## reaction SiH₃N(CH₃)₂* → SiH₂N(CH₃)₂* + H* on Si-terminated NiSi₂(111) precovered with 1.7 PF₃ per nm², surface cell area 1.15 nm²
optB88-vdW//rev-vdW-DF2 results
remark: the same calculation in rev-vdW-DF2 missed its lab check on clean surfaces' barriers; an adsorbed state may be short-lived; the barrier may be too high, as the path starts above the reactants' lowest state; the saddle has no imaginary mode on a rigid slab
activation barrier from the adsorbed reactant: 0.66 eV

## reactant complex of the gas-phase insertion WH2Cp2 + SiHCl → WH(SiH2Cl)Cp2, 2S+1 = 1
ωB97X-D3(BJ) results
W-H distance (bond that the reaction breaks): 1.75 Å
W-H Mayer bond order (bond that the reaction breaks): 0.59
W-Si distance (bond that the reaction forms): 2.98 Å
W-Si Mayer bond order (bond that the reaction forms): 0.46
Si-H distance (bond that the reaction forms): 1.85 Å
Si-H Mayer bond order (bond that the reaction forms): 0.30

## cleavage of the Si–H bond in Si(SiH₃)₃-H (Si cluster model) by aqueous HF₂⁻, explicit solvation by 4 further H2O, 1 mol dm⁻³ etchant, by an associative mechanism
PBE0-D3(BJ)/SMD//B3LYP-D4 results
remark: this method missed its lab check
Gibbs energy of the reactant complex relative to the separated reactants (25 °C): 33.9 kJ/mol
Gibbs energy of the first transition state relative to the separated reactants (Si-F forms and 2 H transfers, 25 °C): 70.6 kJ/mol
Gibbs energy of the intermediate relative to the separated reactants (adduct, 25 °C): 65.9 kJ/mol
Gibbs energy of the second transition state relative to the separated reactants (Si-H breaks and H transfer, 25 °C): 88.7 kJ/mol
Gibbs energy of the product complex relative to the separated reactants (25 °C): -7.8 kJ/mol

## amorphous Ga-Zn oxide (Ga:Zn = 1:2), Zn atom (bonded to 5 O; to 4 O without the defect; 2.45 Å from the defect) at interstitial H (charge -1; as a hydroxyl; nearest metals Zn at 2.4 Å, Zn at 2.4 Å, Zn at 2.7 Å, Zn at 2.9 Å and Ga at 3.3 Å)
r²SCAN results
remark: not checked against measurements; a learned potential made the glass; metals trap two of the electrons, and in HSE06 such forms are almost never as stable as charge +1; includes a lasting rearrangement of the glass; without the cell's charged background, about 0.2 eV higher per unit of positive charge; with the core hole its sign may differ
initial-state Zn 1s binding-energy shift (relative to its element's mean in the defect-free film): -0.06 eV
initial-state Zn 1s binding-energy shift (relative to the same atom without the defect): -0.35 eV

## ZB GaAs, W_Ga, total spin moment of 2 μB in the +1 charge state and 1 μB in the 0 charge state
HSE06 + one-dimensional multiphonon theory results
remark: the spin is unsure; from an extrapolated curve; other routes probably dominate; such values missed their lab check badly, and real capture can be far faster
direct multiphonon capture cross-section at 300 K (electron capture at charge +1): 2.4e-23 cm²
direct multiphonon capture cross-section at 150 K (electron capture at charge +1): 1.2e-24 cm²
direct multiphonon capture cross-section at 450 K (electron capture at charge +1): 2.1e-22 cm²
direct multiphonon capture coefficient at 300 K (electron capture at charge +1): 1.2e-15 cm³/s
activation energy of the capture cross-section near 300 K (electron capture at charge +1): 0.13 eV

## Ni₃Si (space group #221), Zn diffusion via vacancies, Ni-site substitutional–vacancy pair, vacancy also on the Ni site
RPBE on r2SCAN geometries results
remark: not checked against measurements
solute-vacancy binding energy (positive if they attract): 0.15 eV

## wurtzite-type AlN with lithium substituted on 12.5% and silicon on 25% of the cation sites, unstressed, one Al₃₀Si₁₂Li₆N₄₈ SQS, uniform polarity inversion across the flat-layer hexagonal state
GGA-PBEsol results
remark: the same calculation in r2SCAN+rVV10 missed its lab check; real films switch at far lower fields
intrinsic coercive field from the path's steepest slope (forward): 26.2 MV/cm
intrinsic coercive field from the path's steepest slope (backward): 26.2 MV/cm

## Mg-decorated Σ11 (113)[11̄0] STGB of FCC Rh, Rh-site substitution, solute areal density 8.35 nm⁻²
LAK + Landauer transport results
remark: the same calculation in r2SCAN missed its lab check on pure metals' clean boundaries; may not be converged
specific resistance added to the clean boundary's: 0.517 fΩ m²
specific resistance: 0.703 fΩ m²
mean electron reflection probability: 62.6 %
Landauer conductance per area: 0.8905 ×10¹⁵ S/m²